DFT results

Crystal & Space group & Case & Theory & Remark & E$_a$ of the net-transport (non-tracer) diffusivity of Lu along b at 300 °C [eV] & Base-10 logarithm of the net-transport diffusion coefficient of lutetium along [010], as distinct from its tracer value, in cm²/s at 100 °C & Base-10 logarithm of the net-transport diffusion coefficient of lutetium along [010], as distinct from its tracer value, in cm²/s at 300 °C & Base-10 logarithm of the net-transport diffusion coefficient of lutetium along [010], as distinct from its tracer value, in cm²/s at 400 °C \\
\hline
lutetium monosilicide & Cmcm, No. 63 & no deviation from stoichiometry & RPBE + transition-state theory with r2SCAN vibrations & the same calculation in r2SCAN missed its lab check on diffusion in compounds; a lower path may exist & 4.57 & -61.1 & -39.6 & -33.6 \\